Calculated properties

NiAl6 [P-1] | MEAM (force field) (remark: doubtful: it relaxed to a cell whose proportions differ from the given one's by over 8%) | cell volume per atom: 15.5 Å³ per atom
Ca2Pd6Ga(001) surface [C2/m], 5.9 Å slab | MS-PBEl | calculated energy gap: 0.00 eV
WPd12Sn3 [P4/mmm], neutral Pd-site vacancy (V_Pd) (site 3 of 5), 32-atom supercell, referenced to the pure elements | N12 (remark: doubtful: it includes the strain energy of another functional's geometry) | formation enthalpy: 1.69 eV
CeCoSi2 [Cmcm], Ge substitutional on Si (Ge_Si) (3-fold site), 1/16 substitution | HSE06 hybrid DFT | electronic DOS in a window of about ±0.4 eV centered on the Fermi energy: 0.541 states/eV per atom
ordered Cd0.625Hg0.375S0.5Se0.5 [R3m] | DFT (PBEsol) | cell length a: 4.220 Å | unit-cell parameter c: 82.85 Å
ordered RhAsTe0.25Se0.75 [R3] | r2SCAN meta-GGA | orientationally averaged effective hole mass (harmonic average): 0.368 m0 | polycrystalline shear modulus in the Voigt-Reuss-Hill approximation: 88.47 GPa | Young's modulus (Voigt–Reuss–Hill average): 218.7 GPa | ΔH_mix relative to RhAsTe (P213) and RhAsSe (P213): 19.04 meV per atom | Poisson's ratio νH in the Hill approximation: 0.236 | longitudinal sound speed in the polycrystalline material: 5.611 km/s
NbMo4Pt2Cu [P-4m2] | DFT (PBEsol) | electronic DOS in a window of about ±0.4 eV centered on the Fermi energy: 0.757 states/eV per atom
HfPt9Zn2 [P4/mmm], neutral Hf-on-Zn antisite, 24-atom cell, from the pure elements | r2SCAN meta-GGA | formation enthalpy: -3.16 eV